Rb2In2PoTe (P-1, triclinic) was studied in GGA-PBEsol, where its energy relative to the composition-weighted average of RbInPo and RbInTe in their Cmcm forms equals 1.537 meV per atom.